Formula & Space group & Case & Functional & Remark & Result \\
\hline
diamond (110) face with all other surface sites capped by H atoms & - & reaction Cl* + H* → HCl(g) (recombinative desorption) at two bonded surface atoms (C-Cl and C-H), periodic surface cell, 1.07 nm² & rev-vdW-DF2//r²SCAN+rVV10 & r2SCAN+rVV10 missed its lab check on barriers; a higher saddle may lie on the way; the saddle may be that of another motion & activation barrier 2.25 eV; reverse barrier (from the adsorbed products) 0.09 eV; overall barrier (largest rise from any state to a later one, desorption included) 2.35 eV \\
amorphous SiO2 with 4.1 OH per nm² & - & band of the umbrella of CH3 bonded to O (3 modes per cell) at the reacting site after the step O-H* + Si(nPr)(OMe)3 → O-Si(OMe)3* + C3H8, 1.5 nm² cell & r²SCAN+rVV10 & not checked against measurements; one small patch, and a learned potential made the glass; the product may have lower forms & infrared intensity (per cell, field normal to the surface) 2.6 km/mol \\
intermediate of the gas-phase silylation Hf(N(CH3)2)4 + SiHCl3 → Hf(N(CH3)2)3(SiCl3) + HN(CH3)2 & - & singlet, whose only reacting bonds are the old Hf-N and the new H-N, off the path & ωB97M-V//ωB97X-D3(BJ) & not checked against measurements & enthalpy at 298 K relative to the separated reactants -45.5 kJ/mol \\
O-covered Pt(111) (0.25 ML, fcc sites, 2×2) & - & surface O atom (bonded to H and 2 Pt; 0.5 Å above the adsorbate-free surface's top heavy atom) beside the adsorbed product of the step RuCp2 → C10H9Ru* + H* (RuCp2 dissociates at a C-H bond of a ring), coverage = 0.94/nm2 & RPBE ΔSCF on r²SCAN+rVV10 geometries & its lab check passed, but had no case like this; the program warned about the relaxation's electronic state; the product may have lower forms & core-level O 1s binding energy (from the Fermi level, calibrated to one measured line) 530.18 eV \\
bixbyite In2O3 & - & Mo-on-In substitution, charge +2, spin 1/2, on the In site with 6 O at a mean 2.19 Å, about C2 symmetry, nucleus: In with 6 O at 2.10 to 2.30 Å, 3.87 Å from the atom with the most spin, mean of 2 alike & PBEsol on HSE06 geometries & - & quadrupole coupling eQVzz/h of ¹¹⁵In -156 MHz; net spin on the atom (in its Voronoi cell) 0.003 electrons \\
polar orthorhombic (Pca21) HfO2 with Ca on 6.25% of the cation sites and compensating vacancies on 3.12% of the O sites & - & ε = 0% (biaxial), (001) film, Hf30Ca2O62 SQS supercell, uniform P reversal along the tetragonal-mediated path & DFT-PBEsol & not checked against measurements; the tetragonal structure is distorted & switching barrier 56.0 meV per formula unit; energy of the reversed state relative to the start, with the dopants left in place 37.8 meV per formula unit; spontaneous polarization (half the charge switched along c) 45.1 μC/cm² \\
alpha-GeSe & Pnma & Nb-on-Ge substitution & r²SCAN+rVV10 & - & Bader charge of the Nb atom (defect charge +2) 1.54 e; Bader charge of the Nb atom (defect charge +1) 1.40 e; Bader charge of the Nb atom (defect charge 0) 1.23 e; Bader charge of the Nb atom (defect charge -1) 1.20 e; Bader charge of the Nb atom (defect charge -2) 1.14 e \\
4H-SiC & P63mc & Ge on Si's site next to N on C's site, 4H polytype, charge +1, on the Si site with 4 C at 1.89 to 1.90 Å and the C site with 4 Si at 1.88 to 1.90 Å, atom: Ge with 3 C at 1.93 Å and 1 N at 2.03 Å, part of the defect & r²SCAN ΔSCF & such values missed their lab check & core-level Ge 2p binding-energy shift (relative to Ge on Si's site at charge 0) 1.01 eV; initial-state part of the Ge 2p shift (relative to Ge on Si's site at charge 0) 0.96 eV; final-state (screening) part of the Ge 2p shift (relative to Ge on Si's site at charge 0) 0.05 eV \\
Ge diffusion along the coincident-site Rh(111)/SiO2(0001) heterointerface (O-terminated α-quartz SiO2) & - & lattices matched 13:4 by surface cells, in-plane rotation 13.9°, SiO2 lattice strained to fit by -1.5% and -1.5% & DFT-r2SCAN & this method missed its lab check; an idealized interface; metastable, as the host can rebuild around the defect & activation energy including any defect formation (along [-101]) 1.87 eV; activation energy including any defect formation (along [1-21]) 1.87 eV; activation energy in the easiest direction minus the bulk's -1.21 eV \\
slab model of the orthorhombic Pca21 Hf0.5Zr0.5O2 (101) surface (free-standing, 8 cation layers) & - & polar axis c, Hf and Zr in alternate planes, with 1 × (3 O replaced by 2 N) on each face per 37 Å² cell, faces named by its polarization as cut & r²SCAN+rVV10 & not checked against measurements; the film left that phase as it relaxed, and what it became depends on the search & change from the bulk in the spacing between cation layers 1 and 2 (counted from the polarization's positive face) -18.9 %; change from the bulk in the spacing between cation layers 2 and 3 (counted from the polarization's positive face) 6.6 %; change from the bulk in the spacing between cation layers 3 and 4 (counted from the polarization's positive face) 6.1 %; change from the bulk in the spacing between cation layers 4 and 5 (counted from the polarization's positive face) 6.1 %; change from the bulk in the spacing between cation layers 5 and 6 (counted from the polarization's positive face) 6.4 %; change from the bulk in the spacing between cation layers 6 and 7 (counted from the polarization's positive face) 6.4 % \\
bare Co(0001) & - & ordered monolayer of the carboxylic acid C13H10O2 (R-COOH → RCOO* + ½ H2, R = biphenyl-4-yl), 4.76 molecules per nm², 2 per cell & rev-vdW-DF2 & not checked against measurements & reaction energy per molecule (from the uncoated surface and the gas, negative if favourable) -1.72 eV; reaction energy per area (from the uncoated surface and the gas, negative if favourable) -8.2 eV/nm²; work function of the uncoated surface 5.23 eV \\
two-Si-backed N dangling-bond trap near Si3N4 on polar-face Al0.25Ga0.75N & - & 4.8 Å into the amorphous Si3N4 from interface 2, the N face, (000-1), of Al0.25Ga0.75N against Si3N4, total charge 0, reaction: N-H → bare N + H on a nearby anion & DFT-HSE06 & one path at one site in one model; not checked against measurements & forward barrier 0.19 eV; reverse barrier 0.38 eV; reaction energy (final less initial state) -0.20 eV \\